Hf2CN in Pnnm; PBEsol; electron-phonon coupling parameter 0.545; electronic mean free path at T = 300 K 4.965 nm
monoclinic Cs3KRb2Au3Cl3 in Cm, no. 8; PBEsol; low-frequency dielectric constant 6.3
rhombohedral SrPd in R-3m, no. 166, cell parameters taken from SrCu; PET-MAD-S 1.6 (machine-learned potential); lowest q = 0 optical phonon frequency ν_opt (minus sign if imaginary) 32.67 cm-1
rhombohedral Mo2Cr3Fe in R-3m, no. 166, -1.5% uniaxial strain parallel to [11-20]; r2SCAN; V/N 12.5 Å³ per atom
tetragonal Li2InAlSe4 in I-4, no. 82; HSE06; V/N 24.7 Å³ per atom
rhombohedral CdSrICl3 in R3m, no. 160; PET-OMat-S (machine-learned potential) (remark: doubtful: it relaxed to a cell whose proportions differ from the given one's by over 8%); C44 5.62 GPa; Hill-averaged Poisson ratio 0.336; aggregate compressional wave velocity V_P 2.533 km s⁻¹; polycrystalline transverse sound velocity 1.259 km s⁻¹; elastic-constant Debye temperature T_D 127.8 K
Hf2PtSe2S2Te2 in Cm; r2SCAN+D3(BJ); V/N 24.8 Å³ per atom
trigonal SnW4S3Se7 in P3m1, no. 156; GFN1-xTB (tight binding) (remark: without LO-TO splitting); highest Γ-point phonon frequency 357 cm-1
monoclinic Rb2AcYTe2S2 in P2/m, no. 10; r2SCAN; mean nearest-neighbour (NN) distance of tellurium for a coordination number of 6 3.324 Å; mean nearest-neighbour (NN) distance of sulfur for a coordination number of 6 3.361 Å
cubic InZrCu4 in F-43m, no. 216; HISS; bulk elastic modulus 127 GPa
Hg2ZnSeTe2 in Imm2, -2.4% uniaxial strain along [100]; r2SCAN; strain energy per atom 2.717 meV/atom; uniaxial stress σ (positive in tension) -1.177 GPa
tetragonal La2PdZnAs2O2 in P-4m2, no. 115, +0.8% uniaxial strain parallel to [100]; PBEsol+DMFT; theoretical band gap 0.00 eV